r2SCAN+U run on CoGaGeO5 (Cc) finished: volume = 9.2 Å³/atom
r2SCAN+U+rVV10 run on CoWO3(SeO4) (Cmc21) finished: volume = 12.7 Å³/atom
r²SCAN run on YGe3N5 (C2) finished: volume = 13.2 Å³/atom
r²SCAN run on MgFeAs (P4/nmm), no spin finished: volume = 15.1 Å³/atom